DFT results

According to optB88-vdW on rev-vdW-DF2 geometries, an ordered monolayer of the amine C10H6F17N (R-NH2 → RNH2*, R = 1H,1H,2H,2H-perfluorodecyl) on unmodified iridium (111) (grafting density 3.14 molecules/nm², 2 per simulation cell) (remark: not checked against measurements; a thicker slab probably binds a little more strongly) has a ΔE_rxn per molecule (vs uncoated surface + gas, negative if favourable) of -2.33 eV.
According to BEEF-vdW on rev-vdW-DF2 geometries, an ordered monolayer of the phosphonic acid C8H19O3P (R-PO(OH)2 → RPO3* + H2, R = octyl) on unmodified tantalum (110) (grafting density 5.21 molecules/nm², 2 per simulation cell) (remark: not checked against measurements) has a ΔE_rxn per molecule (vs uncoated surface + gas, negative if favourable) of -3.51 eV and a bare-substrate work function of 5.01 eV.
At the BEEF-vdW on rev-vdW-DF2 geometries level, an ordered monolayer of the silanetriol C12H28O3Si (O-H* + R-Si(OH)3 → O-Si(OH)2R* + H2O, R = dodecyl) on m-HfO₂(001) (hydroxylated, 7.6 bridging OH per nm²) (grafting density 3.79 molecules/nm², 1 per simulation cell) (remark: not checked against measurements; the silanes aren't cross-linked) shows a ΔE_rxn per molecule (vs uncoated surface + gas, negative if favourable) of -1.34 eV.
At the optB88-vdW on rev-vdW-DF2 geometries level, an ordered monolayer of the phosphonic acid C18H39O3P (R-PO(OH)2 → RPO3H* + H*, R = octadecyl, H* on a surface anion) on uncoated beta-Ga₂O₃(010) (grafting density 2.91 molecules/nm², 2 per simulation cell) (remark: not checked against measurements; the uncoated surface has a lower, rebuilt form; protons moved, so the layer isn't quite the equation's product; includes a rearrangement of the surface) shows a ΔE_rxn per molecule (vs uncoated surface + gas, negative if favourable) of -5.89 eV.
At the rev-vdW-DF2 level, an ordered monolayer of the amine C4H11N (R-NH2 → RNH2*, R = butyl) on unmodified silver (111) (grafting density 3.97 molecules/nm², 2 per simulation cell) (remark: not checked against measurements; not every molecule is bonded to the surface) shows a ΔE_rxn per molecule (vs uncoated surface + gas, negative if favourable) of -0.82 eV and a ΔE_rxn per unit area (vs uncoated surface + gas, negative if exothermic) of -3.2 eV/nm².
According to BEEF-vdW on rev-vdW-DF2 geometries, an ordered monolayer of the phosphonic acid C10H6F17O3P (R-PO(OH)2 → RPO3H* + H*, R = 1H,1H,2H,2H-perfluorodecyl, H* on a surface anion) on pristine (101̄0) face of GaN (grafting density 3.04 molecules/nm², 1 per simulation cell) (remark: not checked against measurements; protons moved, so the layer isn't quite the equation's product) has a ΔE_rxn per molecule (vs uncoated surface + gas, negative if favourable) of -5.73 eV.
According to rev-vdW-DF2, an ordered monolayer of the carboxylic acid C13H26O2 (R-COOH → RCOO* + H*, R = dodecyl, H* on a surface anion) on pristine (101̄0) face of AlN (grafting density 2.59 molecules/nm², 2 per simulation cell) (remark: not checked against measurements) has a ΔE_rxn per molecule (vs uncoated surface + gas, negative if favourable) of -5.35 eV and a ΔE_rxn per unit area (vs uncoated surface + gas, negative if exothermic) of -13.9 eV/nm².
At the BEEF-vdW on rev-vdW-DF2 geometries level, an ordered monolayer of the sulfonic acid C18H38O3S (R-SO3H → RSO3* + ½ H2, R = octadecyl) on unmodified tungsten (110) (grafting density 3.54 molecules/nm², 1 per simulation cell) (remark: not checked against measurements) shows a ΔE_rxn per molecule (vs uncoated surface + gas, negative if favourable) of -3.21 eV and a bare-substrate work function of 5.06 eV.
At the rev-vdW-DF2 level, an ordered monolayer of the amine C4H11N (R-NH2 → RNH2*, R = butyl) on pristine (101̄0) surface of wurtzite ZnO (grafting density 3.98 molecules/nm², 2 per simulation cell) (remark: not checked against measurements) shows a ΔE_rxn per molecule (vs uncoated surface + gas, negative if favourable) of -1.62 eV and a ΔE_rxn per unit area (vs uncoated surface + gas, negative if exothermic) of -6.4 eV/nm².
At the optB88-vdW on rev-vdW-DF2 geometries level, an ordered monolayer of the sulfonic acid C10H5F17O3S (R-SO3H → RSO3* + ½ H2, R = 1H,1H,2H,2H-perfluorodecyl) on unmodified cobalt (0001) (grafting density 3.17 molecules/nm², 1 per simulation cell) (remark: not checked against measurements) shows a ΔE_rxn per molecule (vs uncoated surface + gas, negative if favourable) of -2.56 eV.
According to optB88-vdW on rev-vdW-DF2 geometries, an ordered monolayer of the thiol C4H10S (R-SH → RS* + ½ H2, R = butyl) on unmodified copper (110) (grafting density 5.58 molecules/nm², 1 per simulation cell) (remark: not checked against measurements; without the metal adatoms that real thiolates bind; a thicker slab binds a little more weakly) has a ΔE_rxn per molecule (vs uncoated surface + gas, negative if favourable) of -1.89 eV.